Simulation summary

polar orthorhombic (Pca21) Hf0.5Zr0.5O2 with Ba on 3.12% of the cation sites and compensating vacancies on 1.56% of the O sites ((111) film at +3% biaxial strain, one quasi-random Zr16Hf15BaO63 cell, single domain, axis 1 the long one and 3 along the polarization as counted from fluorite) was studied in r²SCAN+rVV10 (remark: not checked against measurements), where its elastic constant C44 equals 75 GPa, its elastic constant C55 equals 45 GPa and its elastic constant C66 equals 86 GPa.

Within GGA-PBEsol, ZrO₂ (polar orthorhombic, No. 29) doped with Y and Nb on 3.12% and 3.12% of the cation sites respectively (fully relaxed, one Zr₃₀YNbO₆₄ special quasirandom structure (SQS), single-domain, x_1 along the long axis and x_3 along P, with P referenced to fluorite) (remark: not checked against measurements) is found to have an elastic constant C44 of 80 GPa, an elastic constant C55 of 83 GPa and an elastic constant C66 of 119 GPa.

polar orthorhombic (Pca21) Hf0.5Zr0.5O2 with Lu on 6.25% of the cation sites and compensating vacancies on 1.56% of the O sites ((001) film at 0% biaxial strain, one quasi-random Hf15Zr15Lu2O63 cell, single domain, axis 1 the long one and 3 along the polarization as counted from fluorite) was studied in DFT-LDA (remark: not checked against measurements), where its elastic constant C44 equals 85 GPa, its elastic constant C55 equals 87 GPa and its elastic constant C66 equals 123 GPa.

Within r2SCAN meta-GGA, ZrO₂ (polar orthorhombic, No. 29) doped with Sr and Mo on 6.25% and 6.25% of the cation sites respectively (fully relaxed, one Zr₂₈Sr₂Mo₂O₆₄ special quasirandom structure (SQS), single-domain, x_1 along the long axis and x_3 along P, with P referenced to fluorite) (remark: not checked against measurements; the polar phase is strongly distorted) is found to have an elastic constant C44 of 52 GPa, an elastic constant C55 of 42 GPa and an elastic constant C66 of 78 GPa.

Within r2SCAN meta-GGA, polar orthorhombic (Pca21) Hf0.5Zr0.5O2 with Ca on 6.25% of the cation sites and compensating vacancies on 3.12% of the O sites (stress-free, one quasi-random Hf15Zr15Ca2O62 cell, single domain, axis 1 the long one and 3 along the polarization as counted from fluorite) (remark: not checked against measurements) is found to have an elastic constant C44 of 83 GPa, an elastic constant C55 of 72 GPa and an elastic constant C66 of 104 GPa.

Ge-doped polar orthorhombic Hf₀.₅Zr₀.₅O₂ (Pca2₁) with Ge on 6.25% of cation sites ((001) film, -2% biaxial strain, Hf₁₅Zr₁₅Ge₂O₆₄ SQS cell, single domain, axis 1 = long axis, axis 3 ∥ P (fluorite reference)) was studied in r2SCAN meta-GGA (remark: not checked against measurements), where its elastic constant C44 equals 90 GPa, its elastic constant C55 equals 84 GPa and its elastic constant C66 equals 133 GPa.

Within GGA-PBEsol, Pca2_1 HfO₂:(Al,Gd) with 3.12% Al and 3.12% Gd on the cation sublattice and 1.56% charge-compensating V_O on the O sublattice (fully relaxed, one Hf₃₀AlGdO₆₃ special quasirandom structure (SQS), single-domain, x_1 along the long axis and x_3 along P, with P referenced to fluorite) (remark: not checked against measurements) is found to have an elastic constant C44 of 82 GPa, an elastic constant C55 of 77 GPa and an elastic constant C66 of 117 GPa.

Within DFT-LDA, polar orthorhombic (Pca21) ZrO2 with Nd on 6.25% of the cation sites and compensating vacancies on 1.56% of the O sites ((001) film at +2% biaxial strain, one quasi-random Zr30Nd2O63 cell, single domain, axis 1 the long one and 3 along the polarization as counted from fluorite) (remark: not checked against measurements) is found to have an elastic constant C44 of 77 GPa, an elastic constant C55 of 67 GPa and an elastic constant C66 of 95 GPa.

Within DFT-LDA, Pca2_1 Hf₀.₅Zr₀.₅O₂:(Y,Ga) with 3.12% Y and 3.12% Ga on the cation sublattice and 1.56% charge-compensating V_O on the O sublattice (fully relaxed, one Hf₁₅Zr₁₅YGaO₆₃ special quasirandom structure (SQS), single-domain, x_1 along the long axis and x_3 along P, with P referenced to fluorite) (remark: not checked against measurements) is found to have an elastic constant C44 of 78 GPa, an elastic constant C55 of 81 GPa and an elastic constant C66 of 120 GPa.

Within r²SCAN+rVV10, polar orthorhombic (Pca21) ZrO2 with Ge on 6.25% of the cation sites and uncompensated vacancies on 1.56% of the O sites (stress-free, one quasi-random Zr30Ge2O63 cell, single domain, axis 1 the long one and 3 along the polarization as counted from fluorite) (remark: not checked against measurements) is found to have an elastic constant C44 of 78 GPa, an elastic constant C55 of 71 GPa and an elastic constant C66 of 106 GPa.

polar orthorhombic (Pca21) HfO2 with Si on 6.25% of the cation sites (stress-free, one quasi-random Hf30Si2O64 cell, single domain, axis 1 the long one and 3 along the polarization as counted from fluorite) was studied in r2SCAN meta-GGA (remark: not checked against measurements), where its elastic constant C44 equals 87 GPa, its elastic constant C55 equals 33 GPa and its elastic constant C66 equals 99 GPa.

Within r²SCAN+rVV10, Pca2_1 Hf₀.₅Zr₀.₅O₂:(Al,Ce) with 6.25% Al and 3.12% Ce on the cation sublattice and 1.56% charge-compensating V_O on the O sublattice (fully relaxed, one Zr₁₅Hf₁₄Al₂CeO₆₃ special quasirandom structure (SQS), single-domain, x_1 along the long axis and x_3 along P, with P referenced to fluorite) (remark: not checked against measurements) is found to have an elastic constant C44 of 83 GPa, an elastic constant C55 of 72 GPa and an elastic constant C66 of 112 GPa.

Ge-doped polar orthorhombic ZrO₂ (Pca2₁) with Ge on 6.25% of cation sites ((001) film, -2% biaxial strain, Zr₃₀Ge₂O₆₄ SQS cell, single domain, axis 1 = long axis, axis 3 ∥ P (fluorite reference)) was studied in DFT-LDA (remark: not checked against measurements), where its elastic constant C44 equals 84 GPa, its elastic constant C55 equals 88 GPa and its elastic constant C66 equals 134 GPa.

Pca2_1 ZrO₂:(Y,Ge) with 6.25% Y and 3.12% Ge on the cation sublattice and 1.56% charge-compensating V_O on the O sublattice (fully relaxed, one Zr₂₉Y₂GeO₆₃ special quasirandom structure (SQS), single-domain, x_1 along the long axis and x_3 along P, with P referenced to fluorite) was studied in DFT-LDA (remark: not checked against measurements), where its elastic constant C44 equals 67 GPa, its elastic constant C55 equals 65 GPa and its elastic constant C66 equals 108 GPa.

Within r²SCAN+rVV10, orthorhombic Pca2₁ ZrO₂ with Ce on 12.5% of cation sites, the dopants ordered in consecutive neighbouring cation planes perpendicular to the polar phase's b axis (fully relaxed (zero stress), Zr₂₈Ce₄O₆₄ supercell, single ferroelectric domain, Voigt axes 1 ∥ long lattice vector and 3 ∥ P counted from fluorite) (remark: not checked against measurements) is found to have an elastic constant C44 of 79 GPa, an elastic constant C55 of 79 GPa and an elastic constant C66 of 109 GPa.

Within r²SCAN+rVV10, polar orthorhombic Hf₀.₅Zr₀.₅O₂ (space group 29) with cation-site Sc at 6.25% and compensating O vacancies on 1.56% of the O sublattice (fully relaxed, one Hf₁₅Zr₁₅Sc₂O₆₃ special quasirandom structure (SQS), single-domain, x_1 along the long axis and x_3 along P, with P referenced to fluorite) (remark: not checked against measurements) is found to have an elastic constant C44 of 86 GPa, an elastic constant C55 of 86 GPa and an elastic constant C66 of 122 GPa.

Within r²SCAN+rVV10, polar orthorhombic ZrO₂ (space group 29) with cation-site In at 6.25% and compensating O vacancies on 1.56% of the O sublattice ((001) film, -2% biaxial strain, Zr₃₀In₂O₆₃ SQS cell, single domain, axis 1 = long axis, axis 3 ∥ P (fluorite reference)) (remark: not checked against measurements) is found to have an elastic constant C44 of 85 GPa, an elastic constant C55 of 90 GPa and an elastic constant C66 of 129 GPa.

polar orthorhombic (Pca21) ZrO2 with B on 12.5% of the cation sites and compensating vacancies on 3.12% of the O sites (stress-free, one quasi-random Zr28B4O62 cell, single domain, axis 1 the long one and 3 along the polarization as counted from fluorite) was studied in r²SCAN+rVV10 (remark: not checked against measurements; the polar phase is strongly distorted), where its elastic constant C44 equals 59 GPa, its elastic constant C55 equals 59 GPa and its elastic constant C66 equals 66 GPa.

Within GGA-PBEsol, polar orthorhombic HfO₂ (space group 29) with cation-site Y at 12.5% and compensating O vacancies on 3.12% of the O sublattice (fully relaxed, one Hf₂₈Y₄O₆₂ special quasirandom structure (SQS), single-domain, x_1 along the long axis and x_3 along P, with P referenced to fluorite) (remark: not checked against measurements) is found to have an elastic constant C44 of 74 GPa, an elastic constant C55 of 55 GPa and an elastic constant C66 of 100 GPa.

Within GGA-PBEsol, polar orthorhombic Hf₀.₅Zr₀.₅O₂ (space group 29) with cation-site Yb at 6.25% and compensating O vacancies on 1.56% of the O sublattice (fully relaxed, one Hf₁₅Zr₁₅Yb₂O₆₃ special quasirandom structure (SQS), single-domain, x_1 along the long axis and x_3 along P, with P referenced to fluorite) (remark: not checked against measurements) is found to have an elastic constant C44 of 81 GPa, an elastic constant C55 of 78 GPa and an elastic constant C66 of 113 GPa.

polar orthorhombic (Pca21) ZrO2 with Ti on 12.5% of the cation sites ((111) film at -2% biaxial strain, one quasi-random Zr28Ti4O64 cell, single domain, axis 1 the long one and 3 along the polarization as counted from fluorite) was studied in GGA-PBEsol (remark: not checked against measurements), where its elastic constant C44 equals 79 GPa, its elastic constant C55 equals 88 GPa and its elastic constant C66 equals 124 GPa.

polar orthorhombic Hf₀.₅Zr₀.₅O₂ (space group 29) with cation-site Sc at 6.25% and compensating O vacancies on 1.56% of the O sublattice ((001) film, 0% biaxial strain, Hf₁₅Zr₁₅Sc₂O₆₃ SQS cell, single domain, axis 1 = long axis, axis 3 ∥ P (fluorite reference)) was studied in GGA-PBEsol (remark: not checked against measurements), where its elastic constant C44 equals 80 GPa, its elastic constant C55 equals 81 GPa and its elastic constant C66 equals 115 GPa.

Within r2SCAN meta-GGA, polar orthorhombic HfO₂ (space group 29) with cation-site Ca at 3.12% and compensating O vacancies on 1.56% of the O sublattice ((001) film, -2% biaxial strain, Hf₃₁CaO₆₃ SQS cell, single domain, axis 1 = long axis, axis 3 ∥ P (fluorite reference)) (remark: not checked against measurements) is found to have an elastic constant C44 of 96 GPa, an elastic constant C55 of 97 GPa and an elastic constant C66 of 141 GPa.

Within GGA-PBEsol, polar orthorhombic ZrO₂ (space group 29) with cation-site Ga at 6.25% and compensating O vacancies on 1.56% of the O sublattice (fully relaxed, one Zr₃₀Ga₂O₆₃ special quasirandom structure (SQS), single-domain, x_1 along the long axis and x_3 along P, with P referenced to fluorite) (remark: not checked against measurements) is found to have an elastic constant C44 of 65 GPa, an elastic constant C55 of 57 GPa and an elastic constant C66 of 94 GPa.

Within HSE06 hybrid DFT, polar orthorhombic Hf₀.₅Zr₀.₅O₂ (space group 29) with cation-site Dy at 12.5% and compensating O vacancies on 3.12% of the O sublattice (fully relaxed, one Hf₁₄Zr₁₄Dy₄O₆₂ special quasirandom structure (SQS), single-domain, x_1 along the long axis and x_3 along P, with P referenced to fluorite) (remark: not checked against measurements) is found to have an elastic constant C44 of 76 GPa, an elastic constant C55 of 57 GPa and an elastic constant C66 of 97 GPa.

Ce-doped polar orthorhombic Hf₀.₅Zr₀.₅O₂ (Pca2₁) with Ce on 6.25% of cation sites ((001) film, -1% biaxial strain, Hf₁₅Zr₁₅Ce₂O₆₄ SQS cell, single domain, axis 1 = long axis, axis 3 ∥ P (fluorite reference)) was studied in DFT-LDA (remark: not checked against measurements), where its elastic constant C44 equals 89 GPa, its elastic constant C55 equals 96 GPa and its elastic constant C66 equals 138 GPa.

polar orthorhombic (Pca21) Hf0.5Zr0.5O2 with Y on 12.5% of the cation sites, Ti on 6.25% of the cation sites and compensating vacancies on 3.12% of the O sites (stress-free, one quasi-random Hf13Zr13Y4Ti2O62 cell, single domain, axis 1 the long one and 3 along the polarization as counted from fluorite) was studied in GGA-PBEsol (remark: not checked against measurements; the polar phase is strongly distorted), where its elastic constant C44 equals 69 GPa, its elastic constant C55 equals 63 GPa and its elastic constant C66 equals 83 GPa.

Within DFT-LDA, polar orthorhombic (Pca21) HfO2 with Si on 3.12% of the cation sites and uncompensated vacancies on 1.56% of the O sites (stress-free, one quasi-random Hf31SiO63 cell, single domain, axis 1 the long one and 3 along the polarization as counted from fluorite) (remark: not checked against measurements) is found to have an elastic constant C44 of 94 GPa, an elastic constant C55 of 93 GPa and an elastic constant C66 of 134 GPa.

Pca2_1 ZrO₂:Sc with 6.25% Sc on the cation sublattice and 1.56% compensating plus 1.56% uncompensated V_O on the O sublattice (fully relaxed, one Zr₃₀Sc₂O₆₂ special quasirandom structure (SQS), single-domain, x_1 along the long axis and x_3 along P, with P referenced to fluorite) was studied in GGA-PBEsol (remark: not checked against measurements), where its elastic constant C44 equals 73 GPa, its elastic constant C55 equals 77 GPa and its elastic constant C66 equals 105 GPa.

Within DFT-LDA, polar orthorhombic HfO₂ (space group 29) with cation-site Er at 6.25% and compensating O vacancies on 1.56% of the O sublattice (fully relaxed, one Hf₃₀Er₂O₆₃ special quasirandom structure (SQS), single-domain, x_1 along the long axis and x_3 along P, with P referenced to fluorite) (remark: not checked against measurements) is found to have an elastic constant C44 of 90 GPa, an elastic constant C55 of 90 GPa and an elastic constant C66 of 128 GPa.

polar orthorhombic HfO₂ (space group 29) with cation-site Al at 6.25% and compensating O vacancies on 1.56% of the O sublattice ((001) film, -3% biaxial strain, Hf₃₀Al₂O₆₃ SQS cell, single domain, axis 1 = long axis, axis 3 ∥ P (fluorite reference)) was studied in r²SCAN+rVV10 (remark: not checked against measurements), where its elastic constant C44 equals 83 GPa, its elastic constant C55 equals 88 GPa and its elastic constant C66 equals 138 GPa.

polar orthorhombic Hf₀.₅Zr₀.₅O₂ (space group 29) with cation-site Mg at 3.12% and compensating O vacancies on 1.56% of the O sublattice ((001) film, +3% biaxial strain, Zr₁₆Hf₁₅MgO₆₃ SQS cell, single domain, axis 1 = long axis, axis 3 ∥ P (fluorite reference)) was studied in r²SCAN+rVV10 (remark: not checked against measurements), where its elastic constant C44 equals 76 GPa, its elastic constant C55 equals 48 GPa and its elastic constant C66 equals 85 GPa.